Simulation summary

amorphous In-Ga oxide (In:Ga = 3:1), In atom (bonded to 5 O; 3.52 Å from the defect) at an O vacancy (charge 0; the missing O was bonded to 1 In and 2 Ga; nearest metals Ga at 2.0 Å, In at 2.0 Å, Ga at 2.7 Å, Ga at 3.2 Å and In at 3.5 Å) by HSE06 on r2SCAN geometries (remark: such values missed their lab check, which had only other elements; a learned potential made the glass) -> C_Q (e²qQ/h) of ¹¹⁵In -204 MHz